Simulation summary

trigonal Cs3SbAsI9 [P3m1] / LAK (remark: doubtful: it includes the strain energy of another functional's geometry) / energy of mixing from Cs3Sb2I9 and Cs3As2I9 in the P-3m1 structure: -1.423 meV/atom